Calculated properties

When the Ag2PdSnF8(010) surface [#2] (Ag termination above F, from the bulk band edges) is calculated with DFT-HSE06, the conduction band minimum below the vacuum level is 4.64 eV.
When the La3InO3(010) surface [#12] (La3InO3 termination above La3InO3) is calculated with DFT-r2SCAN, the surface energy σ is 0.89 J/m^2.
When the RbNaTiO3(010) surface [#15] (Rb termination above O, from the bulk band edges) is calculated with DFT-HSE06, the conduction band minimum below the vacuum level is -0.28 eV.
We ran DD-RSH-CAM on a vacancy on the Ba sublattice (V_Ba) in Ba6Te3SeS2 [#12] (on the 8j site with fractional coordinates 0.25, 0.33, 0.73) and found that its charge-state transition level (2+/4+) referenced to the VBM is 0.12 eV, its charge-state transition level (2+/4+) under the CBM is 2.75 eV, its charge-state transition level (0/2+) referenced to the VBM is 0.90 eV, its charge-state transition level (0/2+) under the CBM is 1.98 eV, its charge-state transition level (2-/0) referenced to the VBM is 1.01 eV and its charge-state transition level (2-/0) under the CBM is 1.87 eV.